First-principles data

DFT-r2SCAN gives NbPd (space group C2/m) an average volume per atom of 16.4 A^3/atom.
DFT-PBEsol predicts that Pd substituting for Co in CoNi2Cu2 (space group P-3m1) (1 in 7) has a ΔE_sub of 0.18 eV.
DFT-PBEsol predicts that ZrRh26 (space group Fm-3m) has a density of states N(E) averaged over approximately E_F ± 0.4 eV of 1.300 states/eV per atom.
DFT-HSE06 predicts that CoB (space group I41/amd) has a density of states N(E) averaged over approximately E_F ± 0.2 eV of 0.280 states/eV per atom.
DFT-r2SCAN gives Sr3Ti2RuO9 (space group Cmmm) a density of states N(E) averaged over approximately E_F ± 0.4 eV of 0.119 states/eV per atom, a spin polarisation of the electronic states near the Fermi level of -80.42 % and a maximum site-projected spin moment of 1.239 μB.
DFT (LDA) gives the Pt_Cu defect in chalcopyrite CuBSe2 (space group I-42d) (substitution level 1/10) (remark: doubtful) a total spin moment per cell of 0.001 μB and a maximum site-projected spin moment of 0.000 μB.
DFT-HSE06 predicts that a neutral Te-on-Mn antisite in MnTe2 (space group Cmcm) (24-atom cell) has a density of states N(E) averaged over approximately E_F ± 0.4 eV of 0.260 states/eV per atom, a spin polarisation of the electronic states near the Fermi level of 15.72 %, a total spin moment per cell of 3.366 μB and a maximum site-projected spin moment of 4.140 μB.
PET-OMat-S+D3(BJ) (machine-learned potential) gives the V_Sc^0 defect (site 1 of 2) in Y2Sc5InN8 (space group P4/mmm) (32-atom simulation cell, with respect to the elemental phases) an energy of formation of 8.87 eV.
DFT-r2SCAN predicts that the V_N^0 defect (site 3 of 6) in Hf2TaNb3N6 (space group P3m1) (48-atom simulation cell, with respect to the elemental phases) (remark: doubtful) has an energy of formation of 3.29 eV.
DFT-HSE06 predicts that Mg3Ir2PdIn3 (10-10) (space group P-62m) (19.9-Å-thick slab) has a computed electronic band gap of 0.00 eV.
M05 gives the Na_Li defect in LiN3 (space group C2/m) (substitution level 1/12) a computed max. energy gap near E_F of 6.132 eV and a computed HOMO-LUMO gap of 6.132 eV.
r2SCAN+D3(BJ) predicts that the V_O^0 defect (site 2 of 6) in MgZn2O3 (space group Pm) (24-atom simulation cell, with respect to the elemental phases) has an energy of formation of 4.67 eV.
AM05 predicts that the V_C^0 defect (site 2 of 2) in Hf4Nb2Al3C3 (space group C2/c) (24-atom simulation cell, with respect to the elemental phases) (remark: doubtful: it includes the strain energy of another functional's geometry) has an energy of formation of 3.29 eV.
DFT-PBEsol gives the Pb_Pd defect in PdTe5 (space group P2/m) (substitution level 1/4) a ΔE_sub of 1.10 eV.
vdW-DF2 gives the V_Mg^0 defect (site 3 of 3) in Mg7Zn (space group P3m1) (72-atom simulation cell, Mg-rich chemical potentials) (remark: doubtful: it includes the strain energy of another functional's geometry) an energy of formation of 0.48 eV.
DFT (LDA) gives a 2D sheet of SbGaTe3 (space group P21/m) (1-layer slab) (remark: doubtful: it includes the strain energy of another functional's geometry) a ΔE_f of -0.09 eV/atom.
r2SCAN+SOC gives the Pb_Zr defect (next to 6 N) in HfZr3CN3 (space group P4mm) (substitution level 1/12) a density of states N(E) averaged over approximately E_F ± 0.4 eV of 0.266 states/eV per atom.
DFT-HSE06 gives Nb substituting for Mg (site 2 of 2) in Mg2SiO4 (space group P-3m1) (1 in 12) a computed max. energy gap near E_F of 4.131 eV, a computed HOMO-LUMO gap of 2.101 eV, a total spin moment per cell of 3 μB and a maximum site-projected spin moment of 1.712 μB. In the lab, undoped Mg2SiO4 (forsterite, Pnma) shows a band gap of 8.7 eV (300 K, normal-incidence specular reflectance).
DFT-HSE06 gives a film, in (110) orientation, of ScAuAg (approximately 7 Å thick, with Pd on the outermost Ag sites) a computed electronic band gap of 0.00 eV.
r2SCAN+rVV10 gives Pb2Sn2SeS2Te (space group Amm2) an average volume per atom of 27.3 A^3/atom.
PET-MAD-S 1.6 (machine-learned potential) gives KTl2F7 (space group Cmmm) an average volume per atom of 16.4 A^3/atom.
DFT-PBEsol predicts that LiSbS (0 1 0) (space group P21/m) (10.9-Å-thick slab) (remark: doubtful: the cells may differ in a second way, such as a distortion that only some of them made, so their differences needn't come from the stated change) has a surface energy γ of 0.50 J m⁻².
MS2 gives SrMg2Sb2O8 (space group P-3) a computed electronic band gap of 2.68 eV.
r2SCAN+rVV10 gives TiVCrMn (1 1 0) (space group F-43m) (8.2-Å-thick slab) a density of states N(E) averaged over approximately E_F ± 0.2 eV of 1.220 states/eV per atom.